DFT results

Within r2SCAN meta-GGA, Cu₂GaPt in P4/mmm, no. 123 is found to have a states at the Fermi level of 0.42 per eV per atom. Zr(HPO₄)₂·H₂O in P2₁/c, no. 14 was studied in HSE06 hybrid DFT, where its theoretical least direct gap equals 6.90 eV and its theoretical band gap with spin-orbit coupling equals 6.83 eV.